| Compound | Space group | System | Method | Average DOS within approximately ±0.2 eV of the Fermi level [states/eV per atom] |
|---|---|---|---|---|
| (10-10)-oriented MgYAl surface | P6_3/mmc | thickness t = 13.1 Å | r2SCAN+SOC | 0.766 |
| (10-11)-oriented hexagonal close-packed ruthenium surface | - | thickness t = 10.2 Å | r2SCAN meta-GGA | 1.021 |